Calculated properties

[r²SCAN] O vacancy near the amorphous Al₂O₃/amorphous SiO₂ interface, 1.2 Å into the amorphous Al2O3 from interface 1 (remark: one site in one model; shallow levels aren't counted; the defect moves or rebonds away from this site; includes a wider rearrangement of the stack; a lower structure may be missing): most stable charge state when E_F lies at the CBM of a-Al₂O₃ = -2 e